Calculations on the recoil ejection of HCl from the surface of reconstructed a-SiO2 surface with OH, further modified with 0.7 HCl per nm² (kick along the outward normal to the group HCl as a whole, which has no covalent bonds to the surface and whose Cl lies 0.22 Å below the highest atom, 1.45 nm² cell at 0 K) with r²SCAN (remark: a learned potential made the glass) yield an intragroup Cl-H bond length before the kick of 1.32 Å, a H-O distance at its nearest contact with the surface (before the kick) of 1.73 Å, a net Bader (AIM) charge on the group in the pre-recoil state of -0.02 e and a q_Bader of the kicked Cl (before the kick) of -0.47 e.